First-principles data

Compound & System & Functional & Remark & Result \\
\hline
pristine monoclinic ZrO$_2$(-111) & C atom (in C3H7O; bonded to H, O and 2 C) of reacted Ti(OiPr)4 (split into C9H21O3Ti (on O and Zr) and C3H7O (on Zr)), at a coverage of 0.56/nm² & r²SCAN+rVV10 & other products may be lower & bonded C–H distance 1.10 Å; bonded C–O distance 1.41 Å; length of the C–C bond 1.52 Å; height h above the top non-H atom of the adsorbate-free slab 2.4 Å \\
amorphous HfO$_2$ with a surface fluorine density of 6.7 nm⁻² & C atom (bonded to H, 2 C and Ru; one of 7 alike) of intact adsorbed Ru(EtCp)2, at a coverage of 0.84/nm² & r²SCAN+rVV10 & one small patch, and a learned potential made the glass; the surface is metastable, as it has a lower form & bonded C–H distance 1.08 Å; length of the C–C bond 1.43 Å; bonded C–Ru distance 2.19 Å; height h above the top non-H atom of the adsorbate-free slab 2.9 Å \\